- W3Ti5Si8 [Pmm2], neutral Si vacancy (site 3 of 4), 32-atom cell, from the pure elements: r2SCAN meta-GGA formation energy 2.51 eV
- Nb2La2Ca3BaO12 [Pm]: HSE06 hybrid DFT calculated band gap 4.71 eV
- InTl3Sc4Se8 [R-3m]: MACE-MPA-0 (machine-learned potential) formation energy -1.25 eV/atom
- Mo2Nb2Zr (001) [Cmcm], t_film = 4.7 Å: HSE06 hybrid DFT calculated band gap 0.00 eV
- RuMg2H4 [Cmcm], substitutional Li on the Mg site (Li_Mg), substitution level 1/16: GGA-PBEsol substitution energy 0.90 eV
- AgBO2 (001) [C2/c], t_film = 7.6 Å: GGA-PBEsol surface energy 0.69 J/m2
- PdCoSi4 (11-20) [R-3m], t_film = 7.7 Å: MACE-MPA-0 (machine-learned potential) surface energy 1.29 J/m2
- Mo3TaSe4Te4 [P1], neutral Se monovacancy (V_Se) (site 2 of 4), periodic cell with 24 atoms: r2SCAN+rVV10 density of states within about 0.4 eV of the Fermi level 0.153 states/eV per atom
- CuPtSrAs2 (100) [P4/nmm], t_film = 8.7 Å: r2SCAN meta-GGA mean distance to the nearest neighbour 2.578 Å, distance between the film's outermost nuclei 7.065 Å, shortest distance between two atoms 2.389 Å
- CoPtNi2 [I-4m2]: rev-vdW-DF2 net magnetic moment 0.83 μB/atom
- Ag2CuAl4 [Cm]: GGA-PBEsol lattice constant c 14.94 Å, density 5.945 g/cm³, mean distance to the nearest neighbour 2.663 Å, mean distance from Ag to its 12 nearest neighbours 2.832 Å
- Al2Cu3Au2 [C2/m]: GGA-PBEsol lowest optical phonon at the zone centre (negative if imaginary) 72.37 cm⁻¹
- Sn2Sr3O7 [Cmcm], substitutional C on the O site (C_O) (site 1 of 4), substitution level 1/14: HSE06 hybrid DFT calculated widest gap near the Fermi level 2.413 eV, calculated gap between filled and empty levels 2.413 eV, net spin moment of the cell 2 μB, largest spin moment on one atom 1.240 μB
- La2OSe2 [Cmc2_1]: SevenNet-0 (machine-learned potential) volume 25.6 Å³/atom
- Zn4ScLa [F-43m], neutral Zn-on-Sc antisite defect (Zn_Sc), 24-atom host supercell, chemical potentials taken from the elemental phases: PET-OMat-S (machine-learned potential) formation energy 0.66 eV
- Sn2Ge3Si7 [Pm], C substituting for Ge (site 2 of 3), 1 in 6: BEEF-vdW calculated gap between filled and empty levels 0.128 eV